First-principles data

| crystal | symmetry | case | functional | surface energy [J/m2] |
|---|---|---|---|---|
| orthorhombic Ta4Mn5CoAl2(010) slab | Amm2, #38 | - | r2SCAN | 2.4 |
| rhombohedral CuSnCl3(10-11) slab | R3c, #161 | - | r2SCAN | 0.1 |
| monoclinic Sr8Ni4O15(100) slab | C2/m, #12 | - | r2SCAN | 0.6 |
| rhombohedral Ba2Sr2MnFeTaWO12(10-14) slab | R3, #146 | - | r2SCAN | 1.1 |
| tetragonal Ca2CuNiN2(113) slab | P42/mnm, #136 | - | r2SCAN | 1.4 |
| trigonal NbV3Cr4Al4(01-14) slab | P-3m1, #164 | - | r2SCAN | 2.0 |
| rhombohedral AgInSe2 (silver indium diselenide) | R-3m, #166 | (10-14)-oriented surface | r²SCAN+rVV10 | 0.4 |
| orthorhombic HfTi2Co4Sn2Sb(101) slab | Imm2, #44 | - | PBEsol | 1.9 |